formula & symmetry & case & theory & remark & result \\
\hline
ordered In$_{0.5}$Ga$_{0.5}$As & - & primary As recoil, CuAu-type ordered zinc blende, 2 Ga + 2 In nearest neighbours, 144-atom supercell, 0 K, PKA ≈3° from [1$\bar{1}$$\bar{1}$] and 66° from the nearest bond, impact parameter 2.3 Å to the As atom 3.7 Å ahead along the path, single trajectory at E$_{PKA}$ = 10.9 eV & HSE06 on r2SCAN geometries & not checked against measurements & max. PE over trajectory frames (perfect lattice taken as zero) 9.62 eV \\
cubic AlSb & F$\bar{4}$3m & primary Al recoil, 15.7 eV PKA bonded to 4 Sb, 144-atom supercell, 0 K, recoil along [1 1 0.17], 28° from the direction to a bonded neighbor, impact parameter 0.5 Å relative to the Al atom 4.3 Å ahead, single trajectory & RPBE on r2SCAN geometries & not checked against measurements & max. PE over trajectory frames (perfect lattice taken as zero) 11.79 eV \\
HfO$_{2}$ & - & primary Hf recoil, P2₁/c baddeleyite, a < b < c, β = 99°, CN = 7 (O), 192-atom box at 0 K, primary knock-on aimed ~3° off [$\bar{1}$00], 46° from any bond direction, straight-line track 0.9 Å from the O atom lying 3.4 Å ahead, E$_{PKA}$ = 46.9 eV, single trajectory & r2SCAN molecular dynamics & - & PE at 9.21 fs, referenced to the perfect lattice 4.21 eV; PE at 12.42 fs, referenced to the perfect lattice 6.42 eV; PE at 19.13 fs, referenced to the perfect lattice 9.11 eV; PE at 28.17 fs, referenced to the perfect lattice 13.67 eV; PE at 40.76 fs, referenced to the perfect lattice 14.96 eV; PE at 61.93 fs, referenced to the perfect lattice 24.41 eV \\
cubic AlAs & F$\bar{4}$3m & primary As recoil, 46.9 eV PKA bonded to 4 Al, 144-atom supercell, 0 K, recoil along [-0.08 -1 -0.75], 33° from the direction to a bonded neighbor, impact parameter 0.6 Å relative to the As atom 4.0 Å ahead, single trajectory & HSE06 on r2SCAN geometries & not checked against measurements & max. PE over trajectory frames (perfect lattice taken as zero) 33.44 eV \\
BN & - & primary B recoil, h-BN structure, bonded to 3 N, 192-atom cell, 0 K, r2SCAN+rVV10 lattice parameters, PKA direction [-1 0.31 0.69 0.57] in four-index notation, 47° off-bond, 0.8 Å impact parameter on the N atom 4.0 Å ahead, individual trajectory, recoil energy 42.8 eV & HSE06 on r2SCAN geometries & not checked against measurements & max. PE over trajectory frames (perfect lattice taken as zero) 36.24 eV \\
cubic MgO & Fm$\bar{3}$m & primary Mg recoil, 74 eV PKA bonded to 6 O, 184-atom supercell, 0 K, recoil along [-1 -0.88 -0.23], 42° from the direction to a bonded neighbor, impact parameter 0.6 Å relative to the Mg atom 2.9 Å ahead, single trajectory & r2SCAN molecular dynamics & - & PE at 33.76 fs, referenced to the perfect lattice 35.59 eV; PE at 52.21 fs, referenced to the perfect lattice 43.99 eV; PE at 76.34 fs, referenced to the perfect lattice 43.30 eV; PE at 114.14 fs, referenced to the perfect lattice 34.14 eV; PE at 173.23 fs, referenced to the perfect lattice 32.02 eV; PE at 258.32 fs, referenced to the perfect lattice 25.73 eV \\
cubic InP & F$\bar{4}$3m & primary P recoil, single 17.2 eV recoil event, 4 In nearest neighbours, 144-atom supercell at 0 K, initial velocity ~3° from [$\bar{1}$$\bar{1}$$\bar{1}$] and 3° from the vector to one of those neighbours, aimed to miss the In atom 2.5 Å ahead by 0.1 Å & r2SCAN molecular dynamics & may be off, as a trajectory didn't conserve energy well & PE at 4.39 fs, referenced to the perfect lattice 1.59 eV; PE at 5.53 fs, referenced to the perfect lattice 2.79 eV; PE at 7.99 fs, referenced to the perfect lattice 6.91 eV; PE at 12.92 fs, referenced to the perfect lattice 14.38 eV; PE at 18.62 fs, referenced to the perfect lattice 5.25 eV; PE at 26.02 fs, referenced to the perfect lattice 0.82 eV \\
WS$_{2}$ & - & primary S recoil, 2H phase, W coordination 3, 150 atoms, 0 K, r2SCAN+rVV10 a and c, Miller-Bravais recoil direction [-0.18 -0.82 1 0.12], 50° from the nearest bond, impact parameter 0.8 Å relative to the W atom 3.9 Å ahead, one trajectory, recoil energy 11.9 eV & RPBE on r2SCAN geometries & not checked against measurements & max. PE over trajectory frames (perfect lattice taken as zero) 9.55 eV \\
WSe$_{2}$ & - & primary Se recoil, 2H polytype, bonded to 3 W, 150-atom supercell at 0 K, r2SCAN+rVV10 lattice, recoil along [-1 0.24 0.76 0.03], 38° off a bond direction, passing 1.0 Å from the Se atom 3.1 Å ahead, single trajectory at 27.1 eV recoil & HSE06 on r2SCAN geometries & not checked against measurements & max. PE over trajectory frames (perfect lattice taken as zero) 21.03 eV \\
GaP & F-43m & recoiling Ga atom, bonded to 4 P, 144-atom cell at 0 K, kicked about 3° off [100], 53° from pointing at a bonded neighbour, on a line that passes 1.8 Å from the P atom 4.2 Å ahead, one trajectory after a recoil of 18.8 eV & r2SCAN molecular dynamics & - & PE at 59.41 fs, referenced to the perfect lattice 10.50 eV; PE at 86.4 fs, referenced to the perfect lattice 12.35 eV; PE at 132.57 fs, referenced to the perfect lattice 13.61 eV; PE at 194.89 fs, referenced to the perfect lattice 13.65 eV; PE at 294.03 fs, referenced to the perfect lattice 12.53 eV; PE at 434.9 fs, referenced to the perfect lattice 11.13 eV \\
hexagonal GaN & P6$_{3}$mc & primary Ga recoil, wurtzite, coordinated by 4 N, 192-atom supercell at 0 K, recoil direction about 3° from [11$\bar{2}$0] and 33° from the direction to a bonded neighbor, impact parameter 0.2 Å with the Ga atom 3.2 Å ahead, single trajectory at a recoil energy of 74 eV & r2SCAN molecular dynamics & the pseudopotentials are a few % off in the closest collision & PE at 57.84 fs, referenced to the perfect lattice 40.03 eV; PE at 85.84 fs, referenced to the perfect lattice 48.52 eV; PE at 129.03 fs, referenced to the perfect lattice 46.87 eV; PE at 193.81 fs, referenced to the perfect lattice 39.15 eV; PE at 290.8 fs, referenced to the perfect lattice 34.46 eV; PE at 434.26 fs, referenced to the perfect lattice 23.97 eV \\
Si$_{2}$N$_{2}$O & - & primary N recoil, sinoite structure, axes c < b < a, PKA bonded to 3 Si, 200-atom supercell, 0 K, recoil about 3° off [100] and 59° from the nearest bond direction, impact parameter 1.1 Å to the O atom 2.5 Å ahead, single trajectory at 18.8 eV PKA energy & r2SCAN molecular dynamics & - & PE at 2.8 fs, referenced to the perfect lattice 1.61 eV; PE at 3.5 fs, referenced to the perfect lattice 2.36 eV; PE at 5.65 fs, referenced to the perfect lattice 4.58 eV; PE at 7.96 fs, referenced to the perfect lattice 6.66 eV; PE at 12.26 fs, referenced to the perfect lattice 10.45 eV; PE at 17.54 fs, referenced to the perfect lattice 12.69 eV \\
MoS$_{2}$ & - & primary S recoil, 2H form, one trajectory with 15.7 eV transferred to an atom bound to 3 molybdenum atoms, supercell of 150 atoms at 0 K on the r2SCAN+rVV10 lattice, initial momentum approx. 3° off [10$\bar{1}$0] and 65° off the direction toward a bonded neighbour, its line passing 1.4 Å from the Mo site 3.7 Å further on & r²SCAN & not checked against measurements & max. PE over trajectory frames (perfect lattice taken as zero) 13.71 eV \\
InGaZnO$_{4}$ & - & primary O recoil, layered Ga/Zn-ordered structure (b < a < c), PKA bonded to 2 Ga and 2 Zn, 182-atom supercell at 0 K, recoil along [0.08 1 0.03], 40° from aiming at a bonded neighbour, passing 0.6 Å from the O atom 3.2 Å ahead, one trajectory after a 17.2 eV recoil & r2SCAN molecular dynamics & may be off, as a trajectory didn't conserve energy well; may depend on the k-points and the cell's size & PE at 312.66 fs, referenced to the perfect lattice 10.41 eV; PE at 470.16 fs, referenced to the perfect lattice 9.26 eV \\